DFT results

At the r2SCAN on r2SCAN+rVV10 geometries level, a Br atom (bonded to 3 Ir of the surface) of reacted HBr (split into Br (on Ir) and H (on Ir)) on clean Ir(111) surface (areal coverage of 0.98 per square nanometer) (remark: other products may be lower) shows a Bader charge of Br (ground state) of -0.20 e, a Bader charge of Br (with the core hole, counting its charge) of 0.10 e and an adsorbate's gain of Bader electrons with the core hole (which overstates the charge transfer) of 0.70.
According to r2SCAN with half a core hole, an O atom (neighbours Zn at 1.97 Å (which has 4 O), Zn at 2.05 Å (4 O), Zn at 2.06 Å (5 O), In at 2.09 Å (5 O)) in am-InGaZnO<sub>4</sub> (quenched, defect-free, sample ID 1, 1 eV broadening applied, energy calibrant: measured ZnO peak) (remark: such values missed their lab check; a learned potential made the glass) has an onset of the O K-edge absorption (where the cross-section reaches 0.25 Mb) of 531.91 eV, a centroid of the O K-edge absorption (over 528 to 548 eV) of 538.66 eV, a peak energy of the O K-edge absorption (1st of 3 peaks) of 534.9 eV, a peak energy of the O K-edge absorption (2nd of 3 peaks) of 537.1 eV and a peak energy of the O K-edge absorption (3rd of 3 peaks) of 543.6 eV.
At the transition-state theory on r2SCAN+rVV10 level, tetrakis(dimethylamido)hafnium adsorbed on a full inhibitor layer of acetic acid (bound by AcOH + OH* → C2H3O2* + H2O; 6.7 per nm²) on amorphous HfO<sub>2</sub> with 6.7 OH/nm² (1.19 nm² supercell, gas pressure 10 Pa) (remark: not checked against measurements; one patch of a glass that a learned potential made; with estimated vibrations) shows a log10 of the equilibrium fractional coverage by the intact molecule, ignoring reactions (250 °C) of -12.5.
According to r2SCAN+rVV10, a parallel two-layer stack with GaSe (AbbA) below and SnSe<sub>2</sub> (BcA) above (site letters run upward, cations lowercase and anions uppercase, layers constrained to equal in-plane lattice constants) (remark: not checked against measurements) has a valence band maximum relative to the vacuum above (at 0.21 of the way from Γ to K) of -5.967 eV, a share of the valence band maximum on layer 1 from the bottom of 86 %, a share of the valence band maximum on layer 2 from the bottom of 14 %, a conduction band minimum relative to the vacuum above (at M) of -5.184 eV, a share of the conduction band minimum on layer 1 from the bottom of 3 % and a share of the conduction band minimum on layer 2 from the bottom of 97 %.
According to ωB97M-V without VV10//ωB97X-D3(BJ), gaseous NiCl (name: nickel monochloride) (remark: an electronic state is unsure) has a dipole moment of 5.12 D.
According to r2SCAN+rVV10, a hexagonal wurtzite Al<sub>0.75</sub>Sc<sub>0.25</sub>N(0001) slab between the Zr-terminated (111) surfaces of two ZrN electrodes shorted together (8 cation layers thick, ordered alloy with minority cations in zigzag chains, rock-salt ZrN strained to match the film, abrupt interfaces, single domain) (remark: not checked against measurements) has a lower principal strain of the electrode to fit the film (positive if tensile) of -0.9 % and a higher principal strain of the electrode to fit the film (positive if tensile) of -0.2 %.
According to r2SCAN+rVV10, an α-In<sub>2</sub>Se<sub>3</sub> bilayer with inward-facing fourfold-coordinated sides along the AcBbA BcCaB → AcBbA CaAbC sliding path (in-plane lattice strained +1% along both axes, site letters run upward, cations lowercase and anions uppercase) (remark: not checked against measurements; a layer's own planes slip at some shifts, so it may keep its form only by symmetry) has an energy of a shear domain wall (Frenkel-Kontorova model) of 0.690 eV/nm, an energy of a tensile domain wall (Frenkel-Kontorova model) of 1.238 eV/nm and a width of a tensile domain wall (Frenkel-Kontorova model) of 6.43 nm.
According to DFT-PBEsol, the band of the scissor of NH2 bonded to Si (3 modes per cell) at the reacting site after the step N-H* + Hf(NEtMe)4 → N-Hf(NEtMe)3* + HNEtMe on β-Si3N4(0001) with 6.0 NH2 and 6.0 NH per nm² (1.5 nm² cell) (remark: such values missed their lab check in r2SCAN+rVV10; the product may have lower forms) has a harmonic wavenumber (intensity-weighted mean) of 1467 cm-1.
According to DFT (r2SCAN), an In atom (bonded to 6 O; 2.63 Å from the defect) at interstitial H (charge -1; as a hydroxyl; nearest metals In at 2.6 Å, Zn at 2.6 Å, In at 2.6 Å, In at 2.6 Å and Zn at 2.7 Å) in amorphous In-Ga-Zn oxide (In:Ga:Zn = 2:1:1) (remark: such values missed their lab check, which had only other elements; a learned potential made the glass; it may ionize in a larger cell; metals trap two of the electrons, and in HSE06 such forms are almost never as stable as charge +1) has a quadrupole coupling C_Q of ¹¹⁵In of -224 MHz and a field-gradient asymmetry η of 0.39.
According to hybrid DFT (HSE06), a carbon–silicon divacancy (VC–VSi) in 3C-SiC (3C structure, net charge 0, electron spin 1, approximate point group C3v) has a net spin on all the C atoms of 1.90 electrons and a net spin on all the Si atoms of 0.10 electrons.
At the r2SCAN-D4/SMD//B3LYP-D4 level, the formation of CH<sub>3</sub>COOH and GeH<sub>2</sub>(OH)(SiH<sub>3</sub>) from CH<sub>3</sub>C(O)OOH and SiH<sub>3</sub>(GeH<sub>3</sub>) in aqueous solution (1 mol dm⁻³ in pure water, undissociated forms, no explicit solvent) (remark: checked against only a few measurements) shows a Gibbs energy of reaction at 25 °C of -340.2 kJ/mol.
According to HSE06-D3(BJ)//r2SCAN+rVV10, (ethylcyclopentadienyl)(pyrrolyl)ruthenium adsorbed on amorphous MoO<sub>3</sub> with 4.1 OH/nm² (model of the native oxide on Mo) (cell footprint 1.46 nm²) (remark: not checked against measurements; one patch of a glass that a learned potential made) has a molecular adsorption energy (negative if bound) of -1.34 eV.
According to r2SCAN with HSE06 band edges, substitutional Mo on the Ga site (MoGa) in β-Ga<sub>2</sub>O<sub>3</sub> (C2/m, No. 12) (4i Wyckoff site, 4 O neighbours, mean distance 1.85 Å) (remark: an unsure finite-size correction) has a zero phonon line (electron capture at charge +3) of 2.43 eV, a relaxation energy (electron capture at charge +3) of 1.02 eV, a mean phonon energy (electron capture at charge +3) of 83 meV, a classical barrier to nonradiative capture (electron capture at charge +3) of 0.48 eV and an emission width at 300 K (electron capture at charge +3) of 0.71 eV.
According to DFT (LDA), anatase TiO2 with 4 Ge for Ti in 8 formula units (one quasi-random cell, stress-free, space group P2221, the ideal anatase cell's axes a ≤ b, single domain at 0 K and fixed strain) (remark: the same calculation in r2SCAN+rVV10 missed its lab check) has a permittivity between fields of ±1 MV/cm (along b) of 21.5, a polarization induced by 1 MV/cm (along b) of 1.82 μC/cm² and an energy density stored at 1 MV/cm (along b) of 0.91 J/cm³.
According to ωB97M-V//ωB97X-D3(BJ), the reaction CrOCl<sub>2</sub>⁺(g) → CrOCl⁺(g) + Cl(g) (remark: not checked against measurements; a ground state's spin is unsure) has a dissociation energy at 0 K of 2.12 eV.
At the ωB97X-D3(BJ) level, gaseous CuCp(thf)⁻ (doublet, in loosely held pieces, anion of: (cyclopentadienyl)(tetrahydrofuran)copper) (remark: the ion is at best metastable) shows a Hirshfeld charge on the Cu atom of -0.15 e and a Hirshfeld spin population on the Cu atom of 0.82.
At the rev-vdW-DF2 level, the reaction cyclo[C(C(C)(CH3))CHCHC(C)CHCH]* + O* → cyclo[C(C(C)(CH3))CHCC(C)CHCH]* + OH* on Ru(10-11) (remark: this method missed its lab check) shows an activation barrier from the separately adsorbed reactants of 1.64 eV.
According to PBEsol ΔSCF on r2SCAN+rVV10 geometries, a C atom (bonded to 3 H and N; one of 4 alike) of intact adsorbed SiMe2(NMe2)2 on bare m-ZrO<sub>2</sub>(-111) surface (areal coverage of 0.75 per square nanometer) (remark: its lab check passed, but had no case like this) has a core-level C 1s binding energy (from the vacuum level of the adsorbate-free surface, calibrated to one measured line) of 290.95 eV.
According to r2SCAN molecular dynamics, one impact of a neutral 6.8 eV Xe atom on clean Pt(111) surface (impact at 45° to the surface normal on a slab at 0 K, incoming line at perpendicular distances of 1.53 and 1.54 Å from two uppermost Pt atoms, depth positive below the highest host atom and negative above) (remark: one trajectory, not a mean) has a depth of the projectile (at 1.3 fs) of -4.38 Å, a depth of the projectile (at 24 fs) of -3.87 Å, a depth of the projectile (at 44.4 fs) of -3.40 Å, a depth of the projectile (at 64.9 fs) of -2.94 Å, a depth of the projectile (at 85.6 fs) of -2.49 Å and a depth of the projectile (at 107.6 fs) of -2.08 Å.
According to LAK on r2SCAN geometries, an In atom (bonded to 6 O; 3.28 Å from the defect) at an O vacancy (charge +2; the missing O was bonded to 2 In and 1 Ga; nearest metals In at 2.2 Å, In at 2.5 Å, Ga at 3.0 Å, Ga at 3.1 Å and In at 3.3 Å) in amorphous In-Ga-Zn oxide (In:Ga:Zn = 3:1:2) (remark: such values missed their lab check, which had only other elements; a learned potential made the glass; includes a lasting rearrangement of the glass) has a quadrupole coupling C_Q of ¹¹⁵In of 250 MHz.
According to transition-state theory on optB88-vdW//r2SCAN+rVV10, the reaction Hf(NMe2)4 → Hf(NMe2)3* + NMe2* (Hf(NMe2)4 = tetrakis(dimethylamido)hafnium) on bare C54 TiSi<sub>2</sub>(001) surface (1.57 nm² supercell, gas pressure 10 Pa) (remark: r2SCAN+rVV10 missed its lab check on sticking probabilities; the product can fall back, so it assumes a further step that takes 1 s; the slab has a lower form) has a log10 of the net rate per site in s⁻¹, ignoring competing reactions (150 °C) of 2.1, a log10 of the net rate per site in s⁻¹, ignoring competing reactions (250 °C) of 1.9, a log10 of the net rate per site in s⁻¹, ignoring competing reactions (350 °C) of 1.8 and a log10 of the net rate per site in s⁻¹, ignoring competing reactions (450 °C) of 1.7.
At the DFT (r2SCAN) level, an NbOI2-type monolayer of NbOCl2 (at -4% biaxial strain, in a form with no polar shift, on the polar form's lattice) (remark: not checked against measurements; it has no polar well) shows an energy relative to the polar form of 0.0 meV per 8-atom cell.
At the ωB97M-V/SMD//B3LYP-D4 level, the third intermediate in the aqueous cleavage of the Ti-O bond of Ti(OH)3-OTi(OH)3 (a cluster model of TiO2) by two HF (3 further explicit waters, etchant at 1 mol/L, its parts already together, a path on which the metal first binds the new group; at this point: with the bond whole and a new group other than water on the metal) shows a Ti-O Wiberg bond order (bond to the leaving group) of 1.07, an intrinsic atomic orbital charge on the central Ti of 1.60 e and an intrinsic atomic orbital charge on the leaving O of -0.74 e.
According to optB88-vdW//rev-vdW-DF2, Co(CH<sub>3</sub>N(CH<sub>2</sub>)CH<sub>2</sub>CH<sub>2</sub>N(CH<sub>3</sub>)CH<sub>3</sub>) on the Si-terminated CoSi<sub>2</sub>(111) surface (remark: the same calculation in rev-vdW-DF2 missed its lab check) has a formation energy (against Co(s), CH4(g), NH3(g) and H2(g)) of 4.15 eV.